DFT results

When Au₃F₂H₄Na₃ (Cm, #8) is calculated with PET-MAD-S 1.6 (machine-learned potential), the wavenumber of the lowest-lying optical phonon at the Brillouin zone centre (negative if imaginary) is 21.14 cm-1.
When As₄Se₃ (Pnma, #62) is calculated with HSE06+D3(BJ) (remark: without LO-TO splitting), the highest-frequency Γ mode without LO–TO splitting is 295 cm-1.
We ran TASK on As₂B₄NSb (I4̄2m, #121) (pressure: 0.5 GPa) and found that its calculated minimum direct energy gap is 1.965 eV.
We ran hybrid DFT (HSE06) on AgPoRb (P4/nmm, #129) and found that its formation energy from the elements is -0.62 eV per atom.
We ran PET-MAD-S 1.6+D3(BJ) (machine-learned potential) on Sb4S3SeTe2 (R3m) (+5.4% shear strain between [11-20] and [1-100]) (remark: without LO-TO splitting) and found that its highest-frequency Γ mode without LO–TO splitting is 268 cm-1.
We ran DFT-LDA on Mg2ZnCdTe4 (Pm) and found that its hole effective mass (harmonic mean over directions) is 0.301 m_e.
When Co₂SnY (I4/mmm, #139) (constrained to the YRh₂Sn lattice) is calculated with DFT (r2SCAN), the magnetization M is 0.66 Bohr magnetons per atom.
When ordered Mg₀.₂Zn₀.₈S₀.₄Se₀.₆ (R3m, #160) is calculated with BLYP, the formation energy from the elements is -0.98 eV per atom.
When Al₅AsN₂Sb₂ (R3m, #160) is calculated with DFT (r2SCAN), the volume is 18.6 Å3/atom.
We ran SevenNet-0 (machine-learned potential) on ordered PbZr₀.₅Hf₀.₅O₃ (R3m, #160) and found that its volume is 15.0 Å3/atom.
When BaSnSr (F4̄3m, #216) is calculated with vdW-DF2 (remark: doubtful), the electron effective mass is 1.25 m_e.
When PtS₆Zr₂ (P3̄m1, #164) (uniaxial [11̄00] strain of +2%) is calculated with HSE06+D3, the unit-cell parameter a is 3.658 Å, the cell length c is 17.14 Å, the density ρ is 4.823 g/cm3, the mean nearest-neighbor separation is 2.494 Å, the shortest bond length from Pt to its first coordination sphere is 2.391 Å and the longest Pt–neighbour distance in the first coordination sphere is 2.406 Å.
When ordered W₂.₅Mo₀.₅Si (P4̄m2, #115) is calculated with OFR2, the DOS near EF (about ±0.2 eV) is 0.443 states/eV per atom.
We ran G0W0+BSE on ClNSr₂ (P6₃/mmc, #194) and found that its binding energy of the lowest zero-momentum exciton is 0.619 eV and its energy of the lowest optically active exciton is 2.359 eV.
We ran DFT (PBEsol) on Nb4WC2N3 (P-6m2) (remark: without LO-TO splitting) and found that its highest-frequency Γ mode without LO–TO splitting is 725 cm-1.
When BiNbO₆Pb₂ (R3, #146) is calculated with vdW-DF-C09, the calculated minimum direct energy gap is 2.439 eV.